Hf10VSnSb4 (C2), W substituting for Hf (6-fold site), 1 in 20; HSE06; substitutional energy: 1.2 eV
KRhTe2 (P-3m1), Ru substituting for Rh, 1 in 9; PBEsol; total magnetic moment per cell: 0.977 μB; maximum spin magnetic moment on a single atom: 0.301 μB
Ti-Ta-Mo compound TiTa2Mo5 (I4/mmm), neutral V_Ta center, 32 atoms per supercell; PBEsol; DOS near E_F (about ±0.4 eV): 0.846 states/eV per atom
Ni5GaBi (P4/mmm), Sn substituting for Bi, 1 in 4; r²SCAN+SOC (remark: doubtful: it includes the strain energy of another functional's geometry); substitutional energy: -0.7 eV